At the r²SCAN+rVV10 level, CsIr$_2$Si$_2$(001) surface (I4/mmm) (differently terminated) shows a surface energy of 0.69 J/m2.
At the r²SCAN+rVV10 level, As$_2$O$_5$(100) surface (Pnma) shows a surface energy of 1.11 J/m2.
At the DFT (r2SCAN) level, PbCu$_{15}$ZnGa$_8$Al$_7$Te$_{32}$(101) surface (P$\bar{4}$) shows a surface energy of 0.34 J/m2.
At the DFT (PBEsol) level, Pd$_5$Au$_4$Al(131) surface (Cmmm) shows a surface energy of 1.49 J/m2.
According to r²SCAN+rVV10, ordered In$_{0.5}$Ga$_{0.5}$Te(02$\bar{2}$1) surface (R3m) (remark: may be polar) has a surface energy of 0.36 J/m2.
According to DFT (r2SCAN), TiSnB$_2$O$_3$N$_2$(2$\bar{1}$$\bar{1}$2) surface (P312) has a surface energy of 1.31 J/m2.
According to DFT (r2SCAN), LiTa$_4$B$_5$(110) surface (Cmcm) has a surface energy of 2.45 J/m2.
According to DFT-LDA, Zr$_3$N(30$\bar{3}$1) surface (P6$_3$22) has a surface energy of 2.23 J/m2.
According to DFT (r2SCAN), beta-NiGa(221) surface (nonmagnetic calculation) has a surface energy of 1.42 J/m2.
At the DFT (r2SCAN) level, the (0001) surface of Zr3WRe5 (R-3) shows a surface energy of 2.94 J/m2.
At the r²SCAN+rVV10 level, MgAl$_2$Te$_4$(101) surface (I$\bar{4}$2m) shows a surface energy of 0.51 J/m2.
At the DFT (r2SCAN) level, CaLu$_5$Sc$_5$SiO$_{18}$(100) surface (Cm) shows a surface energy of 1.12 J/m2.